monoclinic Na₃Gd(BO₃)₂ in P2₁/c, #14 | HSE06 | calculated band gap 5.64 eV
rhombohedral YbCmO₄ in R3̄m, #166 | HSE06 | calculated band gap 0.00 eV
monoclinic Lu₂W₃O₁₂ in C2/c, #15 | HSE06 | calculated band gap 5.24 eV
orthorhombic TbSeI in Pmmn, #59 | HSE06 (remark: 4f levels left out) | calculated band gap 3.00 eV
Cu2MgMnS4 in I-42m | HSE06 | calculated band gap 0.00 eV
GeTaF7 in P21/m | HSE06 | calculated band gap 5.87 eV
tetragonal ordered ZrTiSb₀.₅As₀.₅ in I4mm, #107 | r²SCAN | calculated band gap 0.00 eV
tetragonal La₂RuIrB₂N₂ in P4̄m2, #115 | r²SCAN | calculated band gap 0.00 eV